[PBE0@PBE] WO₂, 2D sheet: theoretical E_gap = 2.91 eV
[DFT-PBEsol] B2CTe, sheet, two layers, parallel, B over B: theoretical E_gap = 0.00 eV